| Crystal | Space group | Case | Theory | Remark | Result |
|---|---|---|---|---|---|
| CaCo₂SiGe | I4mm, No. 107 | - | HSE06 | - | bulk modulus B 112 GPa |
| Mn6BSiGe | P-6 | - | SOGGA | - | atomic volume 11 Å3/atom |
| V₄CrMn (110) | P4/mmm, No. 123 | 6.1 Å thick layer | HSE12s | doubtful: it includes the strain energy of another functional's geometry | E_surf 3.6 J/m^2 |
| ZnSb₂ (100) | P2₁/c, No. 14 | 9.8 Å thick layer | PBEsol | - | EA 3.8 eV |
| V₃PO₇ (112̄0) | R3m, No. 160 | 12.0 Å thick layer | HISS | - | EA 2.9 eV |
| Pt6Ni5Si | Cmmm | - | PET-OMat-S (machine-learned potential) | - | formation energy per atom -0.2 eV atom⁻¹ |
| AlB2-type MgB2 | P6/mmm | Nb substituting for Mg, 12.5% Nb | HSE06 | - | N(E) within ~0.4 eV of EF 0.205 states/eV per atom |
| Ir₄Zn₅ (110) | I4/mmm, No. 139 | 11.2 Å thick layer | r2SCAN | - | E_vac − EF 5.1 eV |